Formula; Space group; Functional; Result
tetragonal CsNaTe; P4/nmm; r2SCAN meta-GGA; "dn_avg/dP 21.14 10⁻³ per GPa; largest stress-optical coefficient 18.45 per TPa; max. AOFM for longitudinal acoustic waves 14.8 10⁻¹⁵ s³/kg; maximum Brillouin figure of merit n⁷p²/(ρv) 227.9 10⁻⁹ m² s/kg"
monoclinic I₂O₅ (iodine pentoxide); P2₁/c; r2SCAN+rVV10; "dn_avg/dP 42.12 10⁻³ per GPa; largest stress-optical coefficient 47.21 per TPa; max. AOFM for longitudinal acoustic waves 178.4 10⁻¹⁵ s³/kg; maximum Brillouin figure of merit n⁷p²/(ρv) 1907.2 10⁻⁹ m² s/kg"
Lu4Nb3O12(AsO4); C2; r2SCAN meta-GGA; "dn_avg/dP 2.93 10⁻³ per GPa; largest stress-optical coefficient 20.67 per TPa; max. AOFM for longitudinal acoustic waves 1.84 10⁻¹⁵ s³/kg; maximum Brillouin figure of merit n⁷p²/(ρv) 84.9 10⁻⁹ m² s/kg"
hexagonal RbAuH₂; P6₃/mmc; DFT (PBEsol); "dn_avg/dP 63.02 10⁻³ per GPa; largest stress-optical coefficient 41.94 per TPa; max. AOFM for longitudinal acoustic waves 127.26 10⁻¹⁵ s³/kg"
SrAuSeF; Cmme; r2SCAN+rVV10; "dn_avg/dP 17.99 10⁻³ per GPa; largest stress-optical coefficient 51.33 per TPa; max. AOFM for longitudinal acoustic waves 150.15 10⁻¹⁵ s³/kg; maximum Brillouin figure of merit n⁷p²/(ρv) 1838 10⁻⁹ m² s/kg"
orthorhombic TlInCl₂; Amm2; r2SCAN+rVV10; "dn_avg/dP 72.90 10⁻³ per GPa; max. AOFM for longitudinal acoustic waves 368.6 10⁻¹⁵ s³/kg; maximum Brillouin figure of merit n⁷p²/(ρv) 4024.1 10⁻⁹ m² s/kg"
Rb2GeTe2S; C2/m; r2SCAN+rVV10; "dn_avg/dP 93.92 10⁻³ per GPa; max. AOFM for longitudinal acoustic waves 472.91 10⁻¹⁵ s³/kg; maximum Brillouin figure of merit n⁷p²/(ρv) 1476.4 10⁻⁹ m² s/kg"
trigonal Ra₂H₃Br; P3̄m1; r2SCAN meta-GGA; "dn_avg/dP 19.53 10⁻³ per GPa; largest stress-optical coefficient 10.17 per TPa; max. AOFM for longitudinal acoustic waves 16.1 10⁻¹⁵ s³/kg"
orthorhombic SrI₂ (strontium iodide); Pnma; r2SCAN+rVV10; "dn_avg/dP 70.13 10⁻³ per GPa; largest stress-optical coefficient 21.9 per TPa; max. AOFM for longitudinal acoustic waves 164.05 10⁻¹⁵ s³/kg; maximum Brillouin figure of merit n⁷p²/(ρv) 700.5 10⁻⁹ m² s/kg"
cubic Ba₂BiScO₆; Fm3̄m; r2SCAN+rVV10; "dn_avg/dP -2.75 10⁻³ per GPa; largest stress-optical coefficient 3.36 per TPa; max. AOFM for longitudinal acoustic waves 1.43 10⁻¹⁵ s³/kg; maximum Brillouin figure of merit n⁷p²/(ρv) 54.0 10⁻⁹ m² s/kg"
tetragonal RbNaTe; P4/nmm; r2SCAN+rVV10; "dn_avg/dP 10.71 10⁻³ per GPa; largest stress-optical coefficient 11.86 per TPa; max. AOFM for longitudinal acoustic waves 4.80 10⁻¹⁵ s³/kg; maximum Brillouin figure of merit n⁷p²/(ρv) 91.2 10⁻⁹ m² s/kg"
cubic RbH (rubidium hydride); Pm3̄m; r2SCAN+rVV10; "dn_avg/dP 20.17 10⁻³ per GPa; largest stress-optical coefficient 11.1 per TPa; max. AOFM for longitudinal acoustic waves 8.20 10⁻¹⁵ s³/kg; maximum Brillouin figure of merit n⁷p²/(ρv) 134.4 10⁻⁹ m² s/kg"
KSrSb; Pnma; r2SCAN meta-GGA; "dn_avg/dP 3.27 10⁻³ per GPa; largest stress-optical coefficient 33.21 per TPa; max. AOFM for longitudinal acoustic waves 16.41 10⁻¹⁵ s³/kg; maximum Brillouin figure of merit n⁷p²/(ρv) 101.3 10⁻⁹ m² s/kg"
CsPH2; Amm2; r2SCAN+rVV10; "dn_avg/dP 54.23 10⁻³ per GPa; largest stress-optical coefficient 19.7 per TPa; max. AOFM for longitudinal acoustic waves 89.57 10⁻¹⁵ s³/kg; maximum Brillouin figure of merit n⁷p²/(ρv) 914.4 10⁻⁹ m² s/kg"
monoclinic HgZnCr₂O₈; C2/m; r2SCAN meta-GGA; "dn_avg/dP 13.16 10⁻³ per GPa; largest stress-optical coefficient 92.09 per TPa; max. AOFM for longitudinal acoustic waves 59.16 10⁻¹⁵ s³/kg; maximum Brillouin figure of merit n⁷p²/(ρv) 1412.4 10⁻⁹ m² s/kg"
triclinic BaPbF₆ (barium hexafluoroplumbate); P1̄; r2SCAN meta-GGA; "dn_avg/dP 9.89 10⁻³ per GPa; largest stress-optical coefficient 13.61 per TPa; max. AOFM for longitudinal acoustic waves 6.80 10⁻¹⁵ s³/kg; maximum Brillouin figure of merit n⁷p²/(ρv) 77.8 10⁻⁹ m² s/kg"